Crystal; System; Method; Remark; Result
α-cristobalite SiO2(101) surface with 4.9 single silanol groups/nm²; "reaction O-AlMeCl* + NH2 → O-AlCl(CH2)* + NH3 (hydrogen abstraction by a radical; following O-H* + AlMe2Cl → O-AlMeCl* + CH4; the grafted Al is bonded to one O and one OH of the surface), periodic cell with a 1.63 nm² cross section"; transition-state theory on rev-vdW-DF2//r2SCAN+rVV10; "not checked against measurements; a lower path may exist; depends by tenths of an eV on whether the radical is hydrogen-bonded; depends on whether the radical takes a hydrogen bond"; "log10 of the barrier-crossing rate in s⁻¹ per vacant site from the gas phase at 100 °C and 1 Torr 3.0; log10 of the barrier-crossing rate in s⁻¹ per vacant site from the gas phase at 200 °C and 1 Torr 3.1; log10 of the barrier-crossing rate in s⁻¹ per vacant site from the gas phase at 300 °C and 1 Torr 3.1; log10 of the barrier-crossing rate in s⁻¹ per vacant site from the gas phase at 400 °C and 1 Torr 3.2"
H-Ge(111) surface with each top Ge atom singly terminated; etch step (*Ge)GeH3 + H2O(g) → *GeH + GeH3(OH)(g) (H2O breaking the last Ge-Ge back bond), periodic slab with a lateral area of 1.25 nm²; transition-state theory on HSE06-D3(BJ)//r2SCAN+rVV10; r2SCAN+rVV10 missed its lab check on barriers; "log₁₀ of the barrier-crossing rate (s⁻¹ per free site) from the gas phase at 25 °C and 1 Torr -24.9; log₁₀ of the barrier-crossing rate (s⁻¹ per free site) from the gas phase at 250 °C and 1 Torr -13.5; log₁₀ of the barrier-crossing rate (s⁻¹ per free site) from the gas phase at 600 °C and 1 Torr -7.4"
bare β-Si3N4(0001); etch step CF4(g) → CF2 (on 1 N) + 2 F (each on 1 Si), with the surface's Si-N formed (CF4 breaking its C-F bond), 1.50 nm² cell; transition-state theory on RPBE//r2SCAN+rVV10; "not checked against measurements; the surface is metastable, as it has a lower form"; "log10 r (r in s⁻¹ per free site) from the gas phase at 1 Torr, 25 °C -10.1; log10 r (r in s⁻¹ per free site) from the gas phase at 1 Torr, 250 °C -4.6; log10 r (r in s⁻¹ per free site) from the gas phase at 1 Torr, 600 °C -1.4"
Si(111), with one OH on each top Si atom; etch step (*Si)3Si(OH) + H2O(g) → (*Si)2Si(OH)2 + *SiH (H2O breaking the Si-Si back bond), 1.15 nm² cell; transition-state theory on HSE06-D3(BJ)//r2SCAN+rVV10 with a ωB97M-V cluster correction; r2SCAN+rVV10 missed its lab check on barriers; "log₁₀ of the barrier-crossing rate (s⁻¹ per free site) from the gas phase at 250 °C and 1 Torr -10.1; log₁₀ of the barrier-crossing rate (s⁻¹ per free site) from the gas phase at 600 °C and 1 Torr -5.5; log₁₀[k(25 °C)/s⁻¹] for reaction from the adsorbed complex -18.6; log₁₀[k(250 °C)/s⁻¹] for reaction from the adsorbed complex -5.3; log₁₀[k(600 °C)/s⁻¹] for reaction from the adsorbed complex 1.9"